Calculated properties

[GFN1-xTB (tight binding)] hexagonal boron nitride, shear strain of +1.8% between the [1-100] and [11-20] directions: calculated VBM–CBM gap = 3.35 eV [experiment: unstrained BN (hexagonal (h-BN), P63/mmc): band gap 5.8 eV (reflection)]